First-principles data

## hexagonal gallium mononitride, Sb substituting for Ga, charge +1, spin 1/2, about C3v symmetry, nucleus: Ga with 4 N at 1.95 Å, 3.05 Å from the atom with the most spin
HSE06 results
⁶⁹Ga quadrupole coupling constant: 1.62 MHz
asymmetry of the EFG tensor: 0.00
integrated spin magnetization in the atom's Voronoi volume: 0.002 electrons
spin-up minus spin-down p occupation in the atom's PAW sphere: -0.001 electrons

## InGaZnO4 (indium gallium zinc oxide) in P2/m, H in an interstitial position next to a vacancy on the In sublattice, Ga and Zn ordered in rows, charge -1, spin 1/2, on the In site with 6 O at a mean 2.19 Å, about Cs symmetry, nucleus: Ga with 5 O at 1.87 to 2.17 Å, 4.8 Å from the atom with the most spin, mean of 2 alike
HSE06 results
⁶⁹Ga quadrupole coupling constant: 8.68 MHz
asymmetry of the EFG tensor: 0.71
integrated spin magnetization in the atom's Voronoi volume: 0.000 electrons

## beta-gallium sesquioxide, N substituting for O next to F substituting for O, charge +1, spin 1/2, on the O site with 3 Ga at a mean 1.91 Å and the O site with 3 Ga at a mean 1.87 Å, about C1 symmetry, nucleus: Ga with 3 O at 1.83 to 1.86 Å and 1 N at 1.90 Å, 1.9 Å from the atom with the most spin
PBEsol on HSE06 geometries results
⁶⁹Ga quadrupole coupling constant: 14.0 MHz
integrated spin magnetization in the atom's Voronoi volume: 0.000 electrons